Task: estimate the N12 result for orthorhombic ordered In0.2Al0.8N in Imm2, #44.
Answer: formation energy -0.92 eV atom⁻¹

Q: What does DFT (PBEsol) give for Zr3Al4 in Immm?
A: The formation energy is -0.48 eV atom⁻¹.

Q: What does HSE06 hybrid DFT give for trigonal Ga2Bi2Se5 in P-3m1, #164 (remark: doubtful: it includes the strain energy of another functional's geometry)?
A: The formation energy is -0.36 eV atom⁻¹.

Task: estimate the rVV10 result for monoclinic Ge8H19AlCl2N2 in P21, #4.
Answer: formation energy -0.07 eV atom⁻¹

Task: estimate the SevenNet-l3i5 (machine-learned potential) result for tetragonal LuAsO4 in P4/nbm, #125.
Answer: formation energy -2.33 eV atom⁻¹

Q: What does DFT-LDA give for hexagonal Mn2InN in P63/mmc, #194 (remark: not the ground state; doubtful: it includes the strain energy of another functional's geometry)?
A: The formation energy is -0.27 eV atom⁻¹.

Task: estimate the HSE06 hybrid DFT result for Pd2PtAl2 in C2.
Answer: formation energy -0.88 eV atom⁻¹

Q: What does HSE06+D3(BJ) give for C6H8I4Hg2N2 in P-1?
A: The formation energy is -0.24 eV atom⁻¹.

Q: What does PET-OMat-S (machine-learned potential) give for cubic MnIrCuZn in F-43m, #216 (remark: not the ground state)?
A: The formation energy is -0.09 eV atom⁻¹.

Task: estimate the PET-OMat-S (machine-learned potential) result for CaAu4In2Sn in R-3m.
Answer: formation energy -0.36 eV atom⁻¹

Q: What does HSE06 hybrid DFT give for tetragonal HfTiN2O in I4mm, #107?
A: The formation energy is -2.26 eV atom⁻¹.

Q: What does HSE06 hybrid DFT give for Ba4Zn6TlCdSn8 in I-42m?
A: The formation energy is -0.43 eV atom⁻¹.